Simulation summary

YAsO3 (space group P21/m) by r2SCAN -> net magnetization 0.0 μ_B/atom
orthorhombic Au$_2$Cd$_4$Mg$_5$ (space group Pbam, #55) by r2SCAN -> net magnetization 0.0 μ_B/atom
triclinic Bi$_{17}$MoO$_{36}$Y$_6$ (space group P1, #1) by r2SCAN (remark: the magnetic order is undecided) -> net magnetization 0.1 μ_B/atom
LiIn2PSe2 (space group I-4m2) by HSE06 -> net magnetization 0.0 μ_B/atom
pyrite-type osmium ditelluride by r2SCAN -> net magnetization 0.0 μ_B/atom
trigonal BaK$_2$MnO$_8$V$_2$ (space group P$\bar{3}$m1, #164) by r2SCAN+U (remark: the magnetic order is undecided) -> net magnetization 0.4 μ_B/atom
cubic CrN$_{16}$Ti$_{15}$ (space group Im$\bar{3}$m, #229) by r2SCAN -> net magnetization 0.0 μ_B/atom
Ti5VC5 (space group C2/m) by r2SCAN -> net magnetization 0.0 μ_B/atom
rhombohedral B$_2$BaHfO$_6$ (space group R$\bar{3}$, #148) by HSE06 -> net magnetization 0.0 μ_B/atom
Mg26BeSe27 (space group Fm-3m) by B3LYP -> net magnetization 0.0 μ_B/atom
cubic AsLaO$_6$Ra$_2$ (space group Fm$\bar{3}$m, #225) by PBEsol -> net magnetization 0.0 μ_B/atom
orthorhombic O$_4$SbSc (space group Cmmm, #65) by r2SCAN+rVV10 -> net magnetization 0.0 μ_B/atom
cubic AsBaPt by r2SCAN -> net magnetization 0.0 μ_B/atom
CuHg2GaSe4 (space group I-42m) by HSEsol -> net magnetization 0.0 μ_B/atom
orthorhombic Se$_{15}$TeV$_{16}$ (space group Fmm2, #42) by r2SCAN -> net magnetization 0.0 μ_B/atom
cubic AlCr$_4$Se$_8$ (space group F$\bar{4}$3m, #216) by r2SCAN -> net magnetization 0.8 μ_B/atom
half-Heusler AuScSn (space group F$\bar{4}$3m, #216) by HSE06 -> net magnetization 0.0 μ_B/atom
Cd2SnO4 (space group R-3) by r2SCAN -> net magnetization 0.0 μ_B/atom
orthorhombic Mg$_2$O$_5$Te (space group Cmcm, #63) by r2SCAN+rVV10 -> net magnetization 0.0 μ_B/atom
orthorhombic Dy$_2$PtSi$_3$ (space group Fmmm, #69) by r2SCAN (remark: 4f moments left out) -> net magnetization 0.0 μ_B/atom
triclinic Ba$_7$O$_{32}$Sr$_8$Ta (space group P1, #1) by r2SCAN (remark: the magnetic order is undecided) -> net magnetization 0.0 μ_B/atom
rhombohedral BiGdTe$_3$ (space group R3m, #160) by HSE06+D3 (remark: the magnetic order is undecided) -> net magnetization 0.0 μ_B/atom
ScRuAl (space group P-6m2) by r2SCAN -> net magnetization 0.0 μ_B/atom
orthorhombic B$_3$BeTa$_4$ (space group Pmm2, #25) by r2SCAN -> net magnetization 0.0 μ_B/atom
orthorhombic InO$_3$Rh (space group Pnma, #62) by r2SCAN -> net magnetization 0.0 μ_B/atom
orthorhombic Cu$_2$GeHgS$_3$Se (space group Pmn2$_1$, #31) by r2SCAN -> net magnetization 0.0 μ_B/atom
orthorhombic Ca$_7$MgO$_{40}$Ti$_{16}$ (space group Fmm2, #42) by r2SCANh -> net magnetization 0.0 μ_B/atom
full-Heusler Ni$_2$SnTi by r2SCAN -> net magnetization 0.0 μ_B/atom
tetragonal BiIn$_3$Se$_2$ (space group I4/mmm, #139) by r2SCAN+rVV10 -> net magnetization 0.0 μ_B/atom
LaSi2P6 (space group Cmc21) by r2SCAN -> net magnetization 0.0 μ_B/atom
rhombohedral HNbTe$_2$ (space group R3m, #160) by r2SCAN+rVV10 -> net magnetization 0.0 μ_B/atom
Ca4Cu3Si (space group Pmm2) by r2SCAN -> net magnetization 0.0 μ_B/atom